iridium arsenide Ir2As [Fm-3m] by DFT (r2SCAN) -> density 16.24 g/cm³, energy above competing phases 235 meV/atom, cohesive energy 5.75 eV/atom, states at Fermi level 0.27 per eV per atom